First-principles data

Compound; Symmetry; Case; Functional; Result
ordered GaSe₀.₇₅S₀.₂₅; -; free-standing 2D crystal; PBE+D3(BJ); hole mass (harmonic mean over directions) 2.950 m_e
InGaO3; R32; -1.5% biaxial strain in the (11-20) plane; DFT (PBE); "lattice constant a 5.303 Å; lattice constant c 13.91 Å; density 6.746 g/cm³; mean distance to the nearest neighbour 2.037 Å; shortest distance from Ga to its first shell of neighbours 1.978 Å; longest distance from Ga to its first shell of neighbours 2.101 Å"